[the bands' velocities (r2SCAN, with PBEsol's spin-orbit correction)] MgZn2-type YRe2: plasma energy ħω_p (r2SCAN) = 3.65 eV